Calculated properties

[DFT (PBEsol)] ScGa3Al4N8 [Pm]: hole mass (harmonic mean over directions) = 0.803 m_e
[DFT (PBE)] indium gallium oxide (InGaO3) [No. 167]: density = 6.869 g/cm³, mean distance to the nearest neighbour = 2.025 Å, lattice constant a = 5.390 Å, lattice constant c = 13.41 Å, mean distance from the Ga site to its 6 nearest neighbours = 2.012 Å
[DFT (PBE)] zirconium tungsten nitride (ZrWN2) [No. 25], lattice fixed to that of VWN2: calculated band gap = 0.00 eV
[DFT (PBE)] vanadium molybdenum nitride (VMoN2) [No. 187]: density of states within about 0.2 eV of the Fermi level = 0.551 states/eV per atom
[DFT (PBEsol)] SrAuMnAs2 [I-4m2], +1.8% shear strain between [001] and [100]: mean distance to the nearest neighbour = 2.714 Å, shortest distance from Mn to its first shell of neighbours = 2.569 Å, longest distance from Mn to its first shell of neighbours = 2.594 Å
[GFN1-xTB (tight binding)] SiC3 [P-4m2], +1.5% biaxial strain in the (001) plane: volume = 8.4 Å³ per atom
[DFT (PBE)] IrV3O6 [R3m]: volume = 21.0 Å³ per atom
[DFT (PBE)] vanadium selenide (VSe2), two-dimensional (2D) nanosheet, lattice fixed to that of NbSe2: net moment = 0.34 μB per atom
[PBE+D3(BJ)] β-CdP2 [P43212] (remark: doubtful: it includes the strain energy of another functional's geometry): energy of formation = -0.09 eV per atom
[MACE-MPA-0 (machine-learned potential)] Tl2OsBr6 [Fm-3m]: volume = 33.3 Å³ per atom
[DFT-LDA] ordered InSe0.5S0.5, two-dimensional (2D) nanosheet (remark: doubtful): electron affinity = 4.72 eV
[PET-OMat-S (machine-learned potential)] intermetallic Ni3Fe [No. 166], +3% equibiaxial strain in (0001), other strain components zero: energy relative to the unstrained cell = 25.21 meV/atom, mean in-plane stress, positive in tension = 11.36 GPa
[MACE-MPA-0 (machine-learned potential)] InGaSeTe [No. 5]: volume = 31.2 Å³ per atom
[rSCAN] MgGeSSe [No. 160] (remark: doubtful): mean electron mass = 0.29 electron masses
[WC] ordered Ga0.5Al0.5N [No. 31], under uniaxial strain of +2.4% in the [100] direction, other dimensions fixed: mean electron mass = 0.23 electron masses
[optB88-vdW] ordered Sn0.5Si0.5O2 [No. 82], lattice fixed to that of GeSiO4: elastic constant C44 = 17.15 GPa
[r2SCAN meta-GGA] Sn2Sb2Se5 [Cm], -2% uniaxial strain along [100]: volume = 28.5 Å³ per atom
[GFN1-xTB (tight binding)] Mo3S4Se2, two-dimensional (2D) nanosheet: calculated smallest direct gap = 1.388 eV
[r2SCAN meta-GGA] RbFeS2O8 [No. 164]: net moment = 0.00 μB per atom
[PET-OMat-S (machine-learned potential)] SnSi11 [C222]: lowest optical phonon at the zone centre (negative if imaginary) = 21.83 cm⁻¹
[rev-vdW-DF2] W2PtSe2Te4 [No. 156]: energy of formation = -0.06 eV per atom
[r2SCAN meta-GGA] barium strontium titanium oxide (BaSrTi2O6) [No. 123], under biaxial strain of -1.5% in the (110) plane: strain normal to the (110) plane = 0.898 %
[PET-OMat-S (machine-learned potential)] barium strontium hafnium oxide (BaSrHf2O6) [No. 123], P4/mmm ordered phase, 67% dissimilar pairs: energy relative to the P4/mmm order with 33% unlike pairs = 1.990 meV/atom
[DFT (PBE)] tetragonal BaTiO3, +2.4% equibiaxial strain in (110), other strain components zero: energy relative to the unstrained cell = 11.88 meV/atom, mean in-plane stress, positive in tension = 5.584 GPa